First-principles data

Q: What does r²SCAN give for LiMgRhO$_{4}$ (Imma)?
A: The b-axis hole effective mass is 0.82 m_0 and the m*$_{h}$,a is 3.0 m_0.